Simulation summary

formula & case & theory & remark & ground-state spin multiplicity \\
\hline
gaseous VPhCl3 & - & ωB97M-V//PBE0-D3(BJ) & - & 2 \\
gaseous HfCl(OH)⁻ & anion of: chloro(hydroxo)hafnium & ωB97M-V//ωB97X-D3(BJ) & - & 2 \\
gaseous VCl2 & name: vanadium dichloride & ωB97M-V//ωB97X-D3(BJ) & - & 4 \\
gaseous MnOBr & name: bromooxomanganese & ωB97M-V//ωB97X-D3(BJ) & spin-contaminated & 5 \\
gaseous MoH3 & name: molybdenum trihydride & ωB97M-V//ωB97X-D3(BJ) & - & 4 \\
gaseous [WF5]2 & - & ωB97M-V//PBE0-D3(BJ) & a ground state's spin is unsure & 3 \\
gaseous V(NEtMe)⁺ & rearranged, cation of: (ethylmethylamido)vanadium & ωB97M-V//ωB97X-D3(BJ) & - & 4 \\
gaseous Pb(OEt)2 & - & ωB97M-V//PBE0-D3(BJ) & - & 1 \\
gaseous MoOF⁺ & cation of: fluorooxomolybdenum & ωB97M-V//ωB97X-D3(BJ) & - & 3 \\
gaseous NiCl2(NHMe2)⁺ & in loosely held pieces, cation of: dichloro(dimethylamine)nickel & ωB97M-V//ωB97X-D3(BJ) & a ground state's spin is unsure & 4 \\
gaseous InEt2 & - & ωB97M-V//PBE0-D3(BJ) & - & 2 \\
gaseous In(vinyl) & name: vinylindium & ωB97M-V//ωB97X-D3(BJ) & - & 1 \\
gaseous NbFCl & name: chlorofluoroniobium & ωB97M-V//ωB97X-D3(BJ) & - & 4 \\
gaseous TiBr3 & - & ωB97M-V//ωB97X-D3(BJ) & - & 2 \\
gaseous MoCl2(PMe3)2 & name: dichlorobis(trimethylphosphine)molybdenum & ωB97M-V//ωB97X-D3(BJ) & a ground state's spin is unsure & 5 \\
gaseous SiCpMe & name: (cyclopentadienyl)(methyl)silicon & ωB97M-V//ωB97X-D3(BJ) & - & 1 \\
gaseous Sb(CF3)⁻ & anion of: (trifluoromethyl)antimony & ωB97M-V//ωB97X-D3(BJ) & - & 2 \\
gaseous Rh(NO)⁺ & cation of: nitrosylrhodium & ωB97M-V//ωB97X-D3(BJ) & - & 2 \\
gaseous TiF3 & - & ωB97M-V//ωB97X-D3(BJ) & - & 2 \\
gaseous Fe(allyl)⁺ & cation of: (allyl)iron & ωB97M-V//ωB97X-D3(BJ) & a ground state's spin is unsure; spin-contaminated & 3 \\
gaseous Ir(O2CH)2⁻ & anion of: bis(formato)iridium & ωB97M-V//ωB97X-D3(BJ) & a ground state's spin is unsure & 1 \\
gaseous FeF2(CO)4⁻ & rearranged, anion of: tetracarbonyldifluoroiron & ωB97M-V//ωB97X-D3(BJ) & - & 2 \\
gaseous Fe(CO)3(NCMe) & name: (acetonitrile)tricarbonyliron & ωB97M-V//ωB97X-D3(BJ) & - & 3 \\
gaseous TiEt & name: ethyltitanium & ωB97M-V//ωB97X-D3(BJ) & - & 4 \\
gaseous W(NtBu)2⁻ & anion of: bis(tert-butylimido)tungsten & ωB97M-V//ωB97X-D3(BJ) & - & 2 \\
gaseous PtBr3 & - & ωB97M-V//PBE0-D3(BJ) & - & 2 \\
gaseous [VH4]2 & - & ωB97M-V//PBE0-D3(BJ) & a species has a lower, rearranged form & 3 \\
gaseous LaS⁺ & cation of: lanthanum monosulfide & ωB97M-V//ωB97X-D3(BJ) & - & 1 \\
gaseous CoCl2(thf) & thf: tetrahydrofuran & ωB97M-V//PBE0-D3(BJ) & - & 4 \\
gaseous Ag(NMe2) & - & ωB97M-V//PBE0-D3(BJ) & - & 1 \\
gaseous AuMe3(C2H4) & - & ωB97M-V//PBE0-D3(BJ) & - & 1 \\
gaseous TaEt2 & - & ωB97M-V//PBE0-D3(BJ) & - & 2 \\